Computed values

Task: estimate the LDA+SOC result for Ca3Mn2O5 (space group Immm).
Answer: average DOS within approximately ±0.2 eV of the Fermi level 0.201 states/eV per atom, maximum local spin moment 2.938 μB and maximum absolute m_orb over all atomic sites 0.030 μB

Task: estimate the rev-vdW-DF2 result for monoclinic Pb₅Si₃ (space group Pm).
Answer: average DOS within approximately ±0.2 eV of the Fermi level 0.235 states/eV per atom

Task: estimate the HSE06 result for B2 ruthenium monoaluminide (space group Pm3̄m).
Answer: average DOS within approximately ±0.2 eV of the Fermi level 0.624 states/eV per atom and ⟨vF⟩ 6.788 10⁵ m/s

Task: estimate the mBEEF result for monoclinic Ta₃CuAl₂ (space group Pm).
Answer: average DOS within approximately ±0.2 eV of the Fermi level 0.546 states/eV per atom

Q: What does HSE06 give for trigonal AuNiSb₂ (space group P3̄m1)?
A: The average DOS within approximately ±0.2 eV of the Fermi level is 0.341 states/eV per atom and the ⟨vF⟩ is 8.392 10⁵ m/s.

Task: estimate the AM05 result for tetragonal Ti₄AuAg (space group P4/mmm).
Answer: average DOS within approximately ±0.2 eV of the Fermi level 0.598 states/eV per atom

Task: estimate the LDA result for orthorhombic SnGe₂ (space group Pnnm).
Answer: average DOS within approximately ±0.2 eV of the Fermi level 0.461 states/eV per atom

Q: What does HSE12 give for ThCr2Si2-type SrCo₂Si₂ (+1% biaxial strain parallel to (001))?
A: The average DOS within approximately ±0.2 eV of the Fermi level is 0.183 states/eV per atom, the strain energy is 2.237 meV atom⁻¹ and the average in-plane stress (tensile positive) is 2.314 GPa.